Simulation summary

hybrid DFT (HSE06) gives GdTiSbO6 (space group No. 33) (remark: the magnetic order is undecided) a net magnetization of 0.00 μB per atom. hybrid DFT (HSE06) gives Hg2ZnS3 (space group No. 36) a net magnetization of 0.00 μB per atom. DFT (r2SCAN) predicts that Sr2YO3 (space group No. 71) has a net magnetization of 0.00 μB per atom. DFT (r2SCAN) gives WMn2Ni9 (space group No. 123) a net magnetization of 0.00 μB per atom.